Crystal	Theory	Result
sodium(110)/LaMg(110) interface, lattice match 4	r2SCAN+rVV10	work of separation 0.828 J/m²; shortest distance across 3.23 Å; contact potential -0.451 eV
antimonene/gallium germanium telluride vdW heterojunction	HSE06 with r2SCAN's spin-orbit shift	computed lower sheet's gap 1.58 eV; computed upper sheet's gap 1.47 eV